| crystal | space group | system | theory | remark | result |
|---|---|---|---|---|---|
| wurtzite AlN | P63mc | Hf on Al's site next to Mg on Al's site, in its lowest form at each charge | HSE | not checked against measurements | relaxation volume ΔV_rel of the 0 charge state 12.1 Å3; slope of the defect formation energy versus biaxial strain in the (001) plane (tensile positive) for charge state 0 -334 meV/%; strain derivative of the defect formation energy for uniaxial stress along [100] (tensile strain positive), charge state 0, minimum over defect orientations -127 meV/%; rate of change of the formation energy with uniaxial-stress tensile strain along [100], q = 0, highest value over orientations -115 meV/% |
| β-silicon nitride | - | pair made of a Ge-for-Si substitution and a C-for-Si substitution (Ge(Si)–C(Si)), ground-state structure at each charge state q | r²SCAN | not checked against measurements | trace of the relaxation volume tensor for q = -2, E_F at the VBM 2.9 Å3; relaxation volume of the defect with charge -2, electron chemical potential at the CBM -1.7 Å3; biaxial strain coefficient of the formation energy ((001) plane, tensile strain positive) in charge state -2, Fermi energy at the valence-band maximum 15 meV/%; strain sensitivity of the defect formation energy under [100] uniaxial tensile stress, signed minimum over orientations (q = -2, Fermi level at VBM) -11 meV/%; strain coefficient of the formation energy (tension positive) for uniaxial loading along [100] with free lateral relaxation, most positive over orientations, charge -2, Fermi level at E_V 33 meV/% |
| α-Al2O3 | R-3c | La on Al's site next to interstitial O, in its lowest form at each charge | DD-r²SCAN | not checked against measurements | trace of the relaxation volume tensor for q = +1, E_F at the VBM 26.9 Å3; relaxation volume of the defect with charge +1, electron chemical potential at the CBM 34.9 Å3 |
| monoclinic HfO2 | P21/c | Ca on Hf's site next to Ta on Hf's site, in its lowest form at each charge | DD-r²SCAN | the pair may not be bound; not checked against measurements | trace of the relaxation volume tensor for q = -3, E_F at the VBM 13.8 Å3; relaxation volume of the defect with charge -3, electron chemical potential at the CBM 10.1 Å3 |
| silicon-I | - | pair made of a substitutional Zn impurity and a substitutional Sb impurity (Zn(Si)–Sb(Si)), ground-state structure at each charge state q | HSE | - | relaxation volume ΔV_rel of the 0 charge state 13.9 Å3; lower bound over defect orientations of the formation energy change per unit tensile biaxial strain in the (001) plane, defect charge 0 -125 meV/%; upper bound over defect orientations of the formation energy change per unit tensile biaxial strain in the (001) plane, defect charge 0 -97 meV/%; strain derivative of the defect formation energy for uniaxial stress along [110] (tensile strain positive), charge state 0, minimum over defect orientations -83 meV/%; rate of change of the formation energy with uniaxial-stress tensile strain along [110], q = 0, highest value over orientations -22 meV/% |
| HfSiO4 | I41/amd | Al on Si's site next to interstitial H, in its lowest form at each charge | HSE | the pair may not be bound; not checked against measurements | trace of the relaxation volume tensor for q = -2, E_F at the VBM 9.1 Å3; relaxation volume of the defect with charge -2, electron chemical potential at the CBM 1.2 Å3; biaxial strain coefficient of the formation energy ((001) plane, tensile strain positive) in charge state -2, Fermi energy at the valence-band maximum -34 meV/%; strain sensitivity of the defect formation energy under [100] uniaxial tensile stress, signed minimum over orientations (q = -2, Fermi level at VBM) -29 meV/%; strain coefficient of the formation energy (tension positive) for uniaxial loading along [100] with free lateral relaxation, most positive over orientations, charge -2, Fermi level at E_V -4 meV/% |
| titanium monosilicide | No. 62 | rearranged defect that replaces one Ti with B | r²SCAN | - | point-defect relaxation volume from a 192-site supercell calculation -5.8 Å3; shortest defect–Si distance 2.02 Å; Q_Bader(B), defect atom -1.91 e |
| theta-TaN | P-6m2 | Zr on Ta's site next to a vacancy of Ta, in the lowest form on its migration path | GGA-PBEsol | a rival form or path lies close; not checked against measurements | trace of the relaxation volume tensor -1.1 Å3 |
| wurtzite gallium(III) nitride | - | pair made of a N vacancy defect and a Fe-for-Ga substitution (Vac(N)–Fe(Ga)), ground-state structure at each charge state q | r²SCAN | not checked against measurements | relaxation volume ΔV_rel of the 0 charge state -3.2 Å3; slope of the defect formation energy versus biaxial strain in the (001) plane (tensile positive) for charge state 0 24 meV/%; ∂E_form/∂ε for [100] uniaxial loading with free lateral relaxation, tensile strain positive, charge 0 8 meV/% |
| rocksalt magnesia | - | Rh-for-Mg substitution (Rh(Mg)), ground-state structure at each charge state q | r²SCAN | not checked against measurements | relaxation volume ΔV_rel of the 0 charge state 4.0 Å3 |
| trinickel aluminide | No. 221 | He trapped at a vacancy of Al, He in 12-fold Ni coordination | r²SCAN | run without spin, though r2SCAN would give the crystal moments; rough, from a coarse k-mesh | trace of the relaxation volume tensor -0.7 Å3 |
| ZrN | Fm-3m | B trapped at a vacancy of Zr, B next to 3 N | r²SCAN | rough, from a coarse k-mesh | trace of the relaxation volume tensor -3.3 Å3 |
| zincblende indium(III) phosphide | No. 216 | Tc-for-In substitution (Tc(In)), ground-state structure at each charge state q | r²SCAN | - | relaxation volume ΔV_rel of the 0 charge state -15.4 Å3; slope of the defect formation energy versus biaxial strain in the (001) plane (tensile positive) for charge state 0 60 meV/%; ∂E_form/∂ε for [110] uniaxial loading with free lateral relaxation, tensile strain positive, charge 0 30 meV/% |
| ReAl6 | No. 63 | pair made of an Al vacancy defect and interstitial O (Vac(Al)–O(i)), vacancy on the 8f Al site, in a hole beside the vacant site | r²SCAN | - | point-defect relaxation volume from a 224-site supercell calculation 2.5 Å3; shortest defect–Al distance 1.86 Å; separation between the O defect and the vacancy center 3.09 Å |
| diamond (carbon) | - | pair made of a substitutional Mg impurity and a substitutional Ge impurity (Mg(C)–Ge(C)), ground-state structure at each charge state q | HSE | - | relaxation volume ΔV_rel of the 0 charge state 17.2 Å3; slope of the defect formation energy versus biaxial strain in the (001) plane (tensile positive) for charge state 0 -891 meV/%; strain derivative of the defect formation energy for uniaxial stress along [110] (tensile strain positive), charge state 0, minimum over defect orientations -614 meV/%; rate of change of the formation energy with uniaxial-stress tensile strain along [110], q = 0, highest value over orientations -268 meV/% |
| zincblende zinc(II) sulfide | - | Sn-for-Zn substitution (Sn(Zn)), ground-state structure at each charge state q | r²SCAN | not checked against measurements | trace of the relaxation volume tensor for q = +1, E_F at the VBM 19.6 Å3; relaxation volume of the defect with charge +1, electron chemical potential at the CBM 28.9 Å3; biaxial strain coefficient of the formation energy ((001) plane, tensile strain positive) in charge state +1, Fermi energy at the valence-band maximum -77 meV/%; strain derivative of the defect formation energy under uniaxial tension along [110], charge state +1, Fermi level at the VBM -40 meV/% |
| diamond-cubic Ge | Fd-3m | N on Ge's site next to a vacancy of Ge, in its lowest form at each charge | HSE | - | trace of the relaxation volume tensor for q = -2, E_F at the VBM -34.3 Å3; relaxation volume of the defect with charge -2, electron chemical potential at the CBM -50.7 Å3; (dE_f/dε_∥)_min over orientations, (001) biaxial strain, tension positive, q = -2, E_F = E_VBM 178 meV/%; max. slope of formation energy vs. (001) biaxial tensile strain across orientational variants of the defect, q = -2, E_F = VBM 249 meV/%; strain sensitivity of the defect formation energy under [110] uniaxial tensile stress, signed minimum over orientations (q = -2, Fermi level at VBM) 35 meV/%; strain coefficient of the formation energy (tension positive) for uniaxial loading along [110] with free lateral relaxation, most positive over orientations, charge -2, Fermi level at E_V 208 meV/% |
| molybdenum mononitride | No. 62 | interstitial He (He(i)), energetically preferred site, He with 4 N and 3 Mo neighbors | r²SCAN | rough, from a coarse k-mesh | trace of the relaxation volume tensor 6.0 Å3 |
| hafnium mononitride | No. 225 | C diffusing interstitially, at the rate-limiting saddle point for three-dimensional migration, C adjacent to 4 N and 4 Hf, while at equilibrium C replaces one N and pushes it off its site | r²SCAN | rough, from a coarse k-mesh | trace of the relaxation volume tensor 12.9 Å3 |
| rhombohedral LaAlO3 | R-3c | N on O's site next to a vacancy of O, in its lowest form at each charge | HSE | rough, as the host's stress is far from linear; not checked against measurements | relaxation volume ΔV_rel of the 0 charge state 1.3 Å3 |
| monoclinic gallia | - | pair made of a Sn-for-Ga substitution and a C-for-O substitution (Sn(Ga)–C(O)), ground-state structure at each charge state q | DD-r²SCAN | not checked against measurements | trace of the relaxation volume tensor for q = +1, E_F at the VBM 11.1 Å3; relaxation volume of the defect with charge +1, electron chemical potential at the CBM 18.3 Å3; biaxial strain coefficient of the formation energy ((001) plane, tensile strain positive) in charge state +1, Fermi energy at the valence-band maximum -359 meV/%; strain derivative of the defect formation energy under uniaxial tension along [100], charge state +1, Fermi level at the VBM -140 meV/% |
| rutile SnO2 | P4_2/mnm | Re on the Sn site, energetically preferred configuration in each charge state | r²SCAN | not checked against measurements | relaxation volume ΔV_rel of the 0 charge state -1.9 Å3 |
| CuAu-type GaInAs2 | - | Nb-for-Ga substitution (Nb(Ga)), ordered alloy, ground-state structure in each charge state | r²SCAN | not checked against measurements | trace of the relaxation volume tensor for q = +1, E_F at the VBM 8.8 Å3; relaxation volume of the defect with charge +1, electron chemical potential at the CBM 24.2 Å3; biaxial strain coefficient of the formation energy ((001) plane, tensile strain positive) in charge state +1, Fermi energy at the valence-band maximum -88 meV/%; strain derivative of the defect formation energy, dE_f/dε, for uniaxial tensile stress along [100] (tetragonal cell axes), q = +1, E_F at the VBM -43 meV/% |
| alpha-quartz SiO2 | P3221 | N on O's site next to Sn on Si's site, in its lowest form at each charge | DD-r²SCAN | not checked against measurements | trace of the relaxation volume tensor for q = -1, E_F at the VBM 19.0 Å3; relaxation volume of the defect with charge -1, electron chemical potential at the CBM -1.6 Å3; biaxial strain coefficient of the formation energy ((001) plane, tensile strain positive) in charge state -1, Fermi energy at the valence-band maximum -91 meV/%; strain sensitivity of the defect formation energy under [100] uniaxial tensile stress, signed minimum over orientations (q = -1, Fermi level at VBM) -69 meV/%; strain coefficient of the formation energy (tension positive) for uniaxial loading along [100] with free lateral relaxation, most positive over orientations, charge -1, Fermi level at E_V 6 meV/% |
| 4H-silicon carbide | - | pair made of a P-for-C substitution and a N-for-C substitution (P(C)–N(C)), ground-state structure at each charge state q | r²SCAN | the pair may not be bound; not checked against measurements | trace of the relaxation volume tensor for q = +2, E_F at the VBM 9.3 Å3; relaxation volume of the defect with charge +2, electron chemical potential at the CBM 10.0 Å3; biaxial strain coefficient of the formation energy ((001) plane, tensile strain positive) in charge state +2, Fermi energy at the valence-band maximum -316 meV/%; strain derivative of the defect formation energy under uniaxial tension along [100], charge state +2, Fermi level at the VBM -126 meV/% |
| 3C-gallium(III) phosphide | - | Ni-for-Ga substitution (Ni(Ga)), ground-state structure at each charge state q | DD-r²SCAN | the spin is unsure; not checked against measurements | relaxation volume ΔV_rel of the 0 charge state -6.1 Å3; slope of the defect formation energy versus biaxial strain in the (001) plane (tensile positive) for charge state 0 39 meV/%; ∂E_form/∂ε for [110] uniaxial loading with free lateral relaxation, tensile strain positive, charge 0 19 meV/% |
| monoclinic zirconium oxide | No. 14 | pair made of a Ti-for-Zr substitution and a Mg-for-Zr substitution (Ti(Zr)–Mg(Zr)), ground-state structure at each charge state q | HSE | the pair may not be bound; not checked against measurements | trace of the relaxation volume tensor for q = -3, E_F at the VBM -1.0 Å3; relaxation volume of the defect with charge -3, electron chemical potential at the CBM 0.7 Å3 |
| BN | F-43m | F on N's site next to a vacancy of N, in the lowest form on its migration path | HSE | the pair may not be bound; a rival form or path lies close; not checked against measurements | trace of the relaxation volume tensor for q = +3, E_F at the VBM 3.7 Å3; relaxation volume of the defect with charge +3, electron chemical potential at the CBM 5.3 Å3 |
| cubic cadmium telluride | - | pair made of interstitial H and a Te vacancy defect (H(i)–Vac(Te)), ground-state structure at each charge state q | HSE | not checked against measurements | trace of the relaxation volume tensor for q = -1, E_F at the VBM -38.4 Å3; relaxation volume of the defect with charge -1, electron chemical potential at the CBM -52.1 Å3; (dE_f/dε_∥)_min over orientations, (001) biaxial strain, tension positive, q = -1, E_F = E_VBM 23 meV/%; max. slope of formation energy vs. (001) biaxial tensile strain across orientational variants of the defect, q = -1, E_F = VBM 154 meV/%; strain sensitivity of the defect formation energy under [110] uniaxial tensile stress, signed minimum over orientations (q = -1, Fermi level at VBM) 11 meV/%; strain coefficient of the formation energy (tension positive) for uniaxial loading along [110] with free lateral relaxation, most positive over orientations, charge -1, Fermi level at E_V 79 meV/% |
| cobalt monosilicide | No. 198 | P trapped at a vacancy of Co, P coordination: 6 Co + 4 Si, one Si atom shifted from Si site to Co site | r²SCAN | rough, from a coarse k-mesh | trace of the relaxation volume tensor 5.3 Å3 |
| Al5Mo | R-3c | interstitial N next to a vacancy of Al, vacancy on the 18e Al site | r²SCAN | probably only metastable against splitting into two defects | point-defect relaxation volume from a 192-site supercell calculation 2.8 Å3; shortest defect–Al distance 1.83 Å; separation between the N defect and the vacancy center 1.72 Å |
| zincite (zinc(II) oxide) | - | pair made of a Li-for-Zn substitution and a Li-for-Zn substitution (Li(Zn)–Li(Zn)), ground-state structure at each charge state q | HSE | not checked against measurements | trace of the relaxation volume tensor for q = -1, E_F at the VBM -3.0 Å3; relaxation volume of the defect with charge -1, electron chemical potential at the CBM -5.6 Å3; biaxial strain coefficient of the formation energy ((001) plane, tensile strain positive) in charge state -1, Fermi energy at the valence-band maximum 37 meV/%; strain sensitivity of the defect formation energy under [100] uniaxial tensile stress, signed minimum over orientations (q = -1, Fermi level at VBM) 9 meV/%; strain coefficient of the formation energy (tension positive) for uniaxial loading along [100] with free lateral relaxation, most positive over orientations, charge -1, Fermi level at E_V 13 meV/% |